Simulation summary

With PET-OMat-S (machine-learned potential), we obtain for Ta at the Ti position in hexagonal Ir₃TiCa₂ (space group P6₃/mmc) (1 out of 6) a ΔE_sub of 0.41 eV.

With HSE06, we obtain for Nb substituting for Ta (site 3 of 4) in Ta4V2C3 (space group P3m1) (1 in 16) a ΔE_sub of 0.17 eV.

Calculations on O substituting for C in Ti3TaC (space group C2/m) (1 in 6) with r2SCAN yield a ΔE_sub of -3.87 eV.

With LDA, we obtain for Na at the Pt position in trigonal PtTe₂ (space group P3̄m1) (1 out of 9) (remark: doubtful: it includes the strain energy of another functional's geometry) a ΔE_sub of 0.92 eV.

Calculations on Zn at the Fe position (site 2 of 2) in hexagonal Fe₆MnGe (space group P6̄m2) (1 out of 18) with PBEsol (remark: doubtful) yield a ΔE_sub of 0.53 eV.

With r2SCAN, we obtain for Ge at the As position (next to 4 Al) in monoclinic ordered Ga₀.₆Al₀.₄As₀.₆Sb₀.₄ (space group C2) (1 out of 9) (remark: doubtful) a ΔE_sub of 1.71 eV.

Calculations on Cl at the As position in zincblende InAs (space group F4̄3m) (1 out of 16) with PBEsol+D3(BJ) (remark: doubtful: it includes the strain energy of another functional's geometry) yield a ΔE_sub of 0.66 eV.

Calculations on Y at the Sc position in wolframite-type TaScO₄ (1 out of 4) with MACE-MPA-0 (machine-learned potential) yield a ΔE_sub of -0.12 eV.